DFT results

formula	symmetry	system	functional	remark	E_form [eV atom⁻¹]
NaTi₂O₄	Fd3̄m, no. 227	-	DFT (r2SCAN)	doubtful: it includes the strain energy of another functional's geometry	-3.0
Cd₄TeSe₃	P6₃mc, no. 186	-	DFT-PBEsol	-	-0.5
AgInS₂ (silver indium sulfide)	Ama2, no. 40	-	DFT-PBEsol	-	-0.4
SnSi2C3	Cmc21	-	SevenNet-l3i5 (machine-learned potential)	-	0.1
Si₃CGe₂	I4̄m2, no. 119	-	DFT-PBEsol	-	0.3
In6AsSb5	P3m1	-	DFT-PBEsol	-	-0.1
TeCrO₆	Pm, no. 6	ultrathin sheet, 1 layer thick	PBE+D3(BJ)	-	-1.0
MgAgAs-type TiPtGe	-	-	DFT (r2SCAN)	-	-1.0
MnFe₂Co	P2/m, no. 10	-	DFT-PBE	-	0.1
In₃Ga₃AsP₄Sb	Pm, no. 6	-	DFT-PBE	-	-0.2
YZrRu₂Cu₂	P3m1, no. 156	-	DFT-PBEsol	-	-0.2
InGa₅Se₆	Cm, no. 8	ultrathin sheet, 1 layer thick	PBE+D3(BJ)	-	-0.5
SnGeSi₁₄	Amm2, no. 38	-	PET-MAD-S 1.6 (machine-learned potential)	-	0.0
HfTiSe₄	P3̄m1, no. 164	-	rev-vdW-DF2	-	-1.2
zinc-blende boron arsenide	-	-	DFT-PBE	-	0.0
Cs2CoNiCl6	P-3m1	-	DFT-PBE	-	-1.2